{"formula": "WMoSi2", "sg": "P4mm", "xc": "r²SCAN", "resistivity from phonons at 300 K (in the basal plane) [μΩ cm]": 18.38, "resistivity from phonons at 300 K (along c) [μΩ cm]": 23.89, "electron-phonon coupling constant λ": 0.255, "electrons' mean free path at 300 K [nm]": 11.54}
{"formula": "cubic Pd7Ga", "sg": "Fm-3m, #225", "xc": "r²SCAN", "formation energy [eV/atom]": -0.25}
{"formula": "orthorhombic K4SiGeAs4", "sg": "I222, #23", "xc": "GGA-PBEsol", "lowest optical phonon at the zone centre (negative if imaginary) [cm⁻¹]": 62.32}
{"formula": "rhombohedral PbMoF6", "sg": "R-3, #148", "xc": "PBEsol+DMFT", "largest lasting moment of a d shell in the paramagnet [μB]": 1.884, "largest instantaneous moment of a d shell [μB]": 2.112}
{"formula": "TeSe2", "sg": "C2/m", "case": "-1.5% biaxial strain in the (100) plane", "xc": "r²SCAN+D3(BJ)", "calculated band gap [eV]": 0.88}
{"formula": "tetragonal ordered Ba0.8Ca0.2Te", "sg": "I4/mmm, #139", "case": "+0.8% biaxial strain in the (110) plane", "xc": "PET-OMat-S (machine-learned potential)", "lowest optical phonon at the zone centre (negative if imaginary) [cm⁻¹]": 22.28}
{"formula": "SrMg2Bi2", "sg": "P-3m1", "xc": "LDA", "volume [Å³/atom]": 30.2}
{"formula": "NiPd2Zn", "sg": "Fm-3m", "case": "on the lattice of NiAu2Zn", "xc": "LAK", "net magnetic moment [μB/atom]": 0.24}
{"formula": "monoclinic NbAl", "sg": "P2_1/m, #11", "xc": "PET-OMAD-S (machine-learned potential)", "remark": "without LO-TO splitting", "highest zone-center phonon frequency [cm-1]": 373}
{"formula": "tetragonal Cd2GeSiAs4", "sg": "I-4, #82", "xc": "SG4", "formation energy [eV/atom]": -0.04}
{"formula": "monoclinic Ba2LaTaO6", "sg": "C2/m, #12", "case": "-3% biaxial strain in the (001) plane, other dimensions held", "xc": "HSE", "calculated smallest direct gap [eV]": 5.312}
{"formula": "AlB2-type YB2", "sg": "P6/mmm, #191", "xc": "r²SCAN", "phonon-limited resistivity at 300 K [μΩ cm]": 14.5, "experimental value": "resistivity 39 μΩ cm (298 K)"}